Simulation summary

r2SCAN + T-matrix and Boltzmann transport predicts that the point defect Si_{As} in cubic AsGa (-1 charge state, excluding phonon scattering by free carriers) (remark: this method missed its lab check on dopants that give free carriers; the defect's scattering is probably a little low) has a lattice thermal conductivity at 300 K (1e17 defects/cm³) of 42.6 W/(m K), a lattice thermal conductivity at 300 K (1e18 defects/cm³) of 42.5 W/(m K), a lattice thermal conductivity at 300 K (1e19 defects/cm³) of 41.7 W/(m K), a lattice thermal conductivity at 300 K (1e20 defects/cm³) of 36.2 W/(m K) and a lattice thermal conductivity at 300 K (1e21 defects/cm³) of 21.1 W/(m K).
ωB97M-V//ωB97X-D3(BJ) gives the reaction GeFI(g) + e⁻ → GeI⁺(g) + F(g) + 2e⁻ (remark: not checked against measurements) a thermochemical threshold energy at 0 K of 12.47 eV.
r2SCAN with half a core hole gives an O atom (neighbours Zn at 1.98 Å (which has 5 O), In at 2.13 Å (6 O), In at 2.15 Å (6 O), In at 2.22 Å (7 O)) in amorphous multicomponent oxide with In, Ga and Zn cations in a mole ratio of 10:1:1 (defect-free quenched configuration #3, spectral broadening 1 eV, measured ZnO peak used as the energy calibration standard) (remark: not checked against measurements; a learned potential made the glass) a peak cross-section of the O K-edge absorption (1st of 2 peaks) of 0.99 Mb and a peak cross-section of the O K-edge absorption (2nd of 2 peaks) of 0.88 Mb.
r2SCAN+rVV10//rev-vdW-DF2 gives the reaction AlH(CH3)* → Al(CH3)* + H* on Al/Co-terminated CoAl(110) (remark: this method puts whole depositions too far uphill; the slab's lower magnetic state isn't used) a reaction energy (each species adsorbed separately) of -0.09 eV.
rev-vdW-DF2 predicts that the reaction Ti(N(CH3)2)4(g) + 2 SiHCl3(g) → TiSi2(s) + 4 CH3NCH2(g) + 6 HCl(g) (remark: this method missed its lab check, putting depositions too far uphill) has an electronic reaction energy of 9.38 eV, a reaction free energy with each gas at 1 bar (200 °C) of 4.00 eV, a reaction free energy with each gas at 1 bar (300 °C) of 3.02 eV and a reaction free energy with each gas at 1 bar (400 °C) of 2.04 eV.
r2SCAN with semicore states predicts that an O atom (bonded to 3 In and 1 Zn at 1.94 to 2.33 Å) in amorphous multicomponent oxide with In, Ga and Zn cations in a mole ratio of 3:1:2 (non-defective cell, melt-quench realization 7) (remark: such values missed their lab check; a learned potential made the glass) has a quadrupole coupling C_Q of ¹⁷O of -3.36 MHz.
HSE06-D3(BJ)//r2SCAN+rVV10 gives the reaction NH3(g) → NH2* + H* (dissociative adsorption; NH2 goes to the Ga atom and H to the N atom) at two bonded surface atoms (bare Ga and bare N) on clean GaN(10-10) with one Al atom substituted at the nearest same-type surface site not bonded to the reaction site (lateral cell area of 1.32 nm²) (remark: r2SCAN+rVV10 missed its lab check on barriers; a higher saddle may lie on the way; the adsorbed state is at another site) an activation barrier (from the adsorbed state) of 1.20 eV.
PBEsol ΔSCF on r2SCAN+rVV10 geometries gives a surface Al atom (bonded to F and 3 N; 1.8 Å below the surface's top heavy atom; one of 6 alike) of F-covered AlN(0001) (3 F per 4 topmost Al) (remark: its lab check passed, but had no case like this; the slab has an unscreened polarization field; its calibration, in a metal, may not carry over) a core-level Al 2p3/2 binding energy (from the vacuum level, calibrated to one measured line) of 80.48 eV.
r2SCAN+rVV10 gives wurtzite AlN alloyed with Ga and Gd at 8.33% and 8.33% of the cation sites, respectively (zero stress, one Al40Ga4Gd4N48 special quasirandom structure (SQS)) a mean Born effective charge of N (perpendicular to c) of -2.62 e and a mean Born effective charge of N (along c) of -2.76 e.
HSE06 ΔSCF on r2SCAN+rVV10 geometries gives a surface N atom (bonded to 2 H and 2 Si; donating 2 H bonds to N; 1.4 Å below the adsorbate-free surface's top heavy atom) beside the adsorbed product of the step N-H* + MoCl5 → N-MoCl4* + HCl on β-Si3N4(0001) (6.0 NH2/nm², 6.0 NH/nm²) (at a coverage of 0.67/nm²) (remark: its lab check passed, but had no case like this; the product may have lower forms) a core-level N 1s binding energy (from the vacuum level of the adsorbate-free surface, calibrated to one measured line) of 403.16 eV and a core-level N 1s binding-energy shift (relative to the substrate's own line) of 2.73 eV.
r2SCAN+rVV10 gives the etch step (*O)2Si(OH)2 + HCl(g) → (*O)SiCl(OH)2 + *OH (HCl breaking the Si-O back bond) on amorphous SiO2 surface with an OH density of 4.1 nm⁻² (reactant-state bonds at one Si centre: r(Si–O) = 1.60/1.63/1.64/1.64 Å, cell area = 1.45 nm²) (remark: not checked against measurements; one patch of a glass that a learned potential made; one site of one small amorphous model; the surface is metastable, as it has a lower form) an adsorption energy before reaction (negative if bound) of -0.34 eV, a reaction energy (from the separated reactants to the product) of 0.03 eV and a reaction energy (from the separated reactants to the product, at the best site found) of -0.19 eV.
optB88-vdW//rev-vdW-DF2 gives the reaction chain-C6* → CCCCC* + C* on Co/Si-terminated CoSi(100) (chain-C6: a chain of bare carbon atoms) (remark: the same calculation in rev-vdW-DF2 missed its lab check; the barrier may be far too high, as the path may not begin at the reactant's lowest pose) an activation barrier from the adsorbed reactant of 1.72 eV.